Computed values

a-InGaZnO (In:Ga:Zn = 2:1:2), In atom (bonded to 7 O at 2.13 to 2.40 Å), melt-quench model no. 1, without defects
functional: r2SCAN with semicore states
remark: such values missed their lab check, which had only other elements; a learned potential made the glass
quadrupole coupling C_Q of ¹¹⁵In: -208 MHz

amorphous InGaZnO4, In atom (bonded to 5 O; 3.52 Å from the defect) at an O vacancy holding one H (charge +1; as H on metal; the missing O was bonded to 1 In, 1 Ga and 1 Zn; nearest metals In at 1.9 Å, Ga at 2.3 Å, Zn at 2.4 Å, In at 2.8 Å and In at 3.4 Å)
functional: r2SCAN
remark: such values missed their lab check, which had only other elements; a learned potential made the glass
quadrupole coupling C_Q of ¹¹⁵In: -173 MHz
field-gradient asymmetry η: 0.59